Computed values

Within PBEsol, the band of the antisymmetric deformation of CH3 bonded to N (4 modes per cell) at the reacting site after the step O-H* + SiMe2(NMe2)2 → O-SiMe2(NMe2)* + HNMe2 on α-cristobalite SiO2(101) slab bearing 4.9 single silanols (≡Si-OH) per square nanometer of surface (cell area 1.6 nm²) (remark: not checked against measurements; the product may have lower forms; rough, from few k-points) is found to have an integrated IR absorption intensity per cell, summed over both in-plane polarisations of 56 km/mol. Within PBEsol, the band of the bend of SiH bonded to three Si (8 modes per cell) at the reacting site after the step Si-H* + MoO2Cl2 → Si-MoO2Cl* + HCl on H-terminated Si(110) (one H per surface Si atom) (cell area 1.3 nm²) (remark: not checked against measurements; a dipole slope is far from the other methods'; the product may have lower forms; rough, from few k-points) is found to have an integrated IR absorption intensity per cell, summed over both in-plane polarisations of 2000 km/mol. Within PBEsol, the band of the bend of NH bonded to two Si (mixed with the wag of NH2 bonded to Si; the lower in wavenumber of 2 such; 9 modes per cell) on β-Si3N4(0001) surface terminated with 6.0 NH2 and 6.0 NH per nm² (cell area 1.5 nm²) (remark: not checked against measurements; rough, from few k-points) is found to have an integrated IR absorption intensity per cell, summed over both in-plane polarisations of 1100 km/mol.